crystal, symmetry, case, method, DOS near EF (about ±0.4 eV) [states/eV per atom]
skutterudite LaRu4As12, -, "point defect Ir_Ru, 1 out of 8", DFT-HSE06, 0.247
Ta2Mo5C3N4, P-6m2, -, DFT-PBEsol, 0.408